First-principles data

| Compound | Space group | System | Functional | Average volume per atom [Å3/atom] |
|---|---|---|---|---|
| AcAg2BS4 | I222 | -1.2% uniaxial strain along [100] | DFT (r2SCAN) | 20.1 |